Computed values

| compound | case | method | remark | nuclear quadrupole coupling constant C_Q of ¹⁷O [MHz] | electric field gradient asymmetry parameter |
|---|---|---|---|---|---|
| reduced-density amorphous InGaZnO4 (ρ = 5.24 g cm⁻³) | O atom (neighbours Ga at 1.78 Å (which has 4 O), Zn at 1.97 Å (4 O), Zn at 1.97 Å (3 O); 2.96 Å from the defect) at an O vacancy holding two H (charge 0; as two H on metals; the missing O was bonded to 2 Ga and 1 Zn; nearest metals Zn at 1.7 Å, Ga at 2.0 Å, Ga at 2.7 Å, Zn at 2.8 Å and Zn at 3.5 Å) | HSE06 on r²SCAN geometries | such values missed their lab check; a learned potential made the glass; includes a lasting rearrangement of the glass; the sign means little, as η is near 1 | 4.68 | 0.94 |